DFT results

When a (1 0 0) slab of Sc2PdSi2 (space group #127) (9.5 Å thick layer) is calculated with r2SCAN+D3(BJ), the work function is 3.65 eV. We ran r2SCAN+SOC on a freestanding sheet of AgBrCl and found that its work function is 6.74 eV. When a (1 0 1) slab of SrMnSb2 (space group #129) (12.2 Å thick layer) is calculated with HSEsol (remark: not the ground state; doubtful), the work function is 4.37 eV. We ran HSE03+SOC on a freestanding sheet of WReSSe3 (space group #31) (1L) (remark: doubtful: the cells may differ in a second way, such as a distortion that only some of them made, so their differences needn't come from the stated change) and found that its work function is 4.44 eV. When a (1 0 0) slab of BaNiGe (space group #62) (5.9 Å thick layer) is calculated with DFT-PBEsol, the work function is 1.79 eV. When a (0 0 1) slab of Ti6MoCo5 (space group #71) (12.6 Å thick layer) is calculated with DFT-r2SCAN (remark: doubtful), the work function is 4.28 eV. We ran vdW-DF3-opt1 on a (11-20) slab of Pt2AuZn7 (space group #156) (8.5 Å thick layer) and found that its work function is 4.80 eV. We ran r2SCAN-L on a (1 1 0) slab of Mg2ScZn (space group #99) (17.8 Å thick layer) and found that its work function is 3.53 eV. When a (1 0 1) slab of Ca5Zn4Ga (space group #123) (3.5 Å thick layer) is calculated with DFT-HSE06, the work function is 3.04 eV. We ran rVV10 on a freestanding sheet of PdTaF6 (space group #12) (2 monolayers) and found that its work function is 6.33 eV. We ran DFT-PBEsol on a (10-11) slab of Mg2Rh3Ge2 (space group #166) (7.2 Å thick layer) and found that its work function is 4.33 eV. We ran HISS+SOC on a (1 0 0) slab of HfNiGe2 (space group #129) (5.7 Å thick layer) (remark: doubtful) and found that its work function is 4.53 eV. We ran DFT-PBEsol on a slab cut parallel to the (100) plane of VW (thickness ~8 Å, Ti replacing the outermost V atoms) and found that its work function is 4.01 eV. We ran DFT-HSE06 on a (11-20) slab of PdAu3In3Sn3 (space group #156) (4.4 Å thick layer) (remark: doubtful) and found that its work function is 4.17 eV. We ran vdW-DF2 on a (0001) slab of Ti6Bi2N (space group #164) (9.6 Å thick layer) and found that its work function is 4.20 eV. We ran DFT (LDA) on a (001) film of CaNiIn2 (about 8 Å thick) and found that its work function is 4.14 eV. When a (0 0 1) slab of La2HfZrPt2 (space group #72) (7.0 Å thick layer) is calculated with optB88-vdW, the work function is 3.28 eV. When a (1 0 0) slab of Sc2Zn2Al (space group #127) (6.7 Å thick layer) is calculated with DFT-PBEsol, the work function is 3.35 eV. We ran DFT-r2SCAN on the (110) surface of VRh3Ga2 (space group P4/mmm) (4.0 Å film) and found that its work function is 4.65 eV. When a slab cut parallel to the (10-11) plane of IrPd2Sn4 (about 11 Å thick, orientation given in the ordered crystal's axes, with gallium in place of the outermost tin) is calculated with DFT-HSE06, the work function is 4.33 eV. We ran DFT-r2SCAN on a (1 0 1) slab of Sr8Ag (space group #139) (8.4 Å thick layer) and found that its work function is 2.50 eV. When the (110) surface of MnNiSn (space group F-43m) (8.2 Å film) is calculated with DFT (LDA), the work function is 4.35 eV. When a (1 1 0) slab of MgPtAs (space group #216) (6.4 Å thick layer) is calculated with vdW-DF-cx, the work function is 4.42 eV. We ran DFT-PBEsol on the (101) surface of CoIn2 (space group I4/mcm) (8.4 Å film) and found that its work function is 4.38 eV.